Calculations on MgMnO6Si2 (C2/c) with r²SCAN+U yield a shear modulus of elasticity of 52 GPa and a Young's modulus E of 135 GPa. With r²SCAN, we obtain for YAg3Cl6 (C2/m) a shear modulus of elasticity of 7 GPa and a Young's modulus E of 20 GPa. With r²SCAN, we obtain for Hf3PtTc2 (P4/mmm) a shear modulus of elasticity of 91 GPa and a Young's modulus E of 236 GPa. Calculations on Ir2Mn (Cmmm) with r²SCAN yield a shear modulus of elasticity of 161 GPa and a Young's modulus E of 400 GPa. With r²SCAN, we obtain for ilmenite-type O3SnTi (R-3) a shear modulus of elasticity of 24 GPa and a Young's modulus E of 57 GPa. Calculations on HfZr23N12 (Pmm2) with r²SCAN yield a shear modulus of elasticity of 79 GPa and a Young's modulus E of 207 GPa. With r²SCAN+rVV10, we obtain for BiOsSb14Te24 (Cm) a shear modulus of elasticity of 19 GPa and a Young's modulus E of 46 GPa. Calculations on CoSnF6 (R-3) with r²SCAN+rVV10 yield a shear modulus of elasticity of 29 GPa and a Young's modulus E of 68 GPa. Calculations on MnMo17N36 (Cm) with r²SCAN yield a shear modulus of elasticity of 211 GPa and a Young's modulus E of 525 GPa. Calculations on Cu5Pr2Pt5 (Pmmm) with r²SCAN yield a shear modulus of elasticity of 68 GPa and a Young's modulus E of 179 GPa. Calculations on RuSm3 (Pnma) with r²SCAN yield a shear modulus of elasticity of 21 GPa and a Young's modulus E of 55 GPa. With r²SCAN+rVV10, we obtain for NiSe (P42/m) a shear modulus of elasticity of 26 GPa and a Young's modulus E of 72 GPa. With r²SCAN+U+rVV10, we obtain for BrOV (Pmmn) a shear modulus of elasticity of 28 GPa and a Young's modulus E of 69 GPa. Calculations on CuScW2O8 (P2/c) with r²SCAN yield a shear modulus of elasticity of 52 GPa and a Young's modulus E of 139 GPa. Calculations on Sc3AsTe (P21/m) with r²SCAN+rVV10 yield a shear modulus of elasticity of 43 GPa and a Young's modulus E of 108 GPa. With r²SCAN, we obtain for HfMoP (P-62m) a shear modulus of elasticity of 129 GPa and a Young's modulus E of 322 GPa. Calculations on PrGd7Ga8O24 (Cm) with r²SCAN yield a shear modulus of elasticity of 90 GPa and a Young's modulus E of 234 GPa. Calculations on Pb2CdO2Br2 (C2/m) with r²SCAN+rVV10 yield a shear modulus of elasticity of 16 GPa and a Young's modulus E of 41 GPa. With r²SCAN, we obtain for AlPt2Zn (P4/mmm) a shear modulus of elasticity of 77 GPa and a Young's modulus E of 204 GPa. With r²SCAN+U, we obtain for B2GeNiO6 (R-3) a shear modulus of elasticity of 112 GPa and a Young's modulus E of 281 GPa. Measurements on CaO6P2 (amorphous) find a Young's modulus of 55.3 GPa (293 K). With r²SCAN, we obtain for beta-CaO6P2 a shear modulus of elasticity of 34 GPa and a Young's modulus E of 85 GPa. Calculations on Pd2ZrIn (Fm-3m) with r²SCAN yield a shear modulus of elasticity of 35.6 GPa and a Young's modulus E of 99.2 GPa. With r²SCAN+rVV10, we obtain for AgSe3Th4 (I4/mmm) a shear modulus of elasticity of 39 GPa and a Young's modulus E of 104 GPa. With r²SCAN, we obtain for CuGa3La (I4mm) a shear modulus of elasticity of 50 GPa and a Young's modulus E of 127 GPa.